Q: What does derived from the RPA on a second structure type (on r2SCAN's orbitals) give for ZrNH in Pnma?
A: The absolute energy difference with respect to the ZrBeSi-type polymorph in the random-phase approximation is 71 meV/atom.